DFT results

r²SCAN+rVV10 gives C14H24Pb2 (C2/m, no. 12) an effective mass of electrons of 1.97 m_e.

TM gives C4H6Te2 (Fdd2, no. 43) (remark: doubtful) an effective mass of electrons of 1.71 m_e.

LDA gives BaK2GeSSe3 (P1, no. 1) an effective mass of electrons of 0.29 m_e.

GGA-PBEsol predicts that Ba2CdB2O6 (R-3m, no. 166) has an effective mass of electrons of 0.42 m_e.

rVV10 gives C4H8N2O2Se (P-1, no. 2) (under uniaxial strain of +3% in the [010] direction) (remark: doubtful) an effective mass of electrons of 3.52 m_e.

GGA-PBEsol gives a 2D sheet of ordered Hf0.8Zr0.2Se2 (ε_biax = +3% in plane) (remark: doubtful) an effective mass of electrons of 0.38 m_e.

GGA-PBEsol gives calcium carbide (CaC2) (I4/mmm, no. 139) ((001) biaxial strain, ε = +3%) an effective mass of electrons of 0.45 m_e.

r²SCAN predicts that BeSiP2 (Amm2, no. 38) has an effective mass of electrons of 0.29 m_e.

r²SCAN predicts that scheelite-type LuVO4 ((001) biaxial strain, ε = +0.8%) has an effective mass of electrons of 2.27 m_e.

GGA-PBEsol predicts that NaLiZnTe2 (P3m1) (-1.5% biaxial strain in the (0001) plane) has an effective mass of electrons of 0.12 m_e.

r²SCAN+rVV10+SOC predicts that C10H10Cl4N2Pt (C2/m, no. 12) (P = 1.5 GPa) has an effective mass of electrons of 2.33 m_e.

GGA-PBEsol gives delafossite ScCuO2 (R-3m, no. 166) ((0001) biaxial strain, ε = +3%) an effective mass of electrons of 0.69 m_e.

GGA-PBEsol gives tantalum oxide (TaO2) (I41/a, no. 88) an effective mass of electrons of 1.52 m_e.

vdW-DF2 predicts that Li2HgSiSe4 (I-42m, no. 121) has an effective mass of electrons of 0.14 m_e.

GLLB-SC gives Mg3BN3 (P4/mmm, no. 123) an effective mass of electrons of 0.35 m_e.

HSEsol predicts that lanthanum iron rhodium oxide (La2FeRhO6) (R-3, no. 148) (remark: doubtful) has an effective mass of electrons of 0.76 m_e.

r²SCAN gives barium yttrium lithium telluride (BaYLiTe3) (P21/m, no. 11) an effective mass of electrons of 0.42 m_e.

WC predicts that CaB2O3F2 (P31m, no. 157) has an effective mass of electrons of 0.66 m_e.

r²SCAN gives low cristobalite (SiO2) (applied [001]–[110] shear of +1.5%) an effective mass of electrons of 0.53 m_e. Experimentally, SiO2 (amorphous) has an electron mass of 0.5 m_e (film, tunnelling effective mass, thermally grown thin oxide, Fowler-Nordheim tunnelling).

TM gives AlGaS2Te (Pmm2, no. 25) (applied [100]–[001] shear of +4.5%) (remark: doubtful) an effective mass of electrons of 0.52 m_e.

GGA-PBEsol predicts that Pb2Cd2SSe3 (Cm, no. 8) (remark: doubtful) has an effective mass of electrons of 0.20 m_e.

vdW-DF-C09 predicts that gold aluminum oxide (AuAlO2) (Pna21, no. 33) (at the lattice parameters of AgAlO2) has an effective mass of electrons of 0.72 m_e.

HSE06+D3(BJ) predicts that C5H6N2O5 (P-1) (-1.2% biaxial strain in the (001) plane) has an effective mass of electrons of 5.03 m_e.

HSE06+D3(BJ) gives C24F16N2 (P21/c) an effective mass of electrons of 6.76 m_e.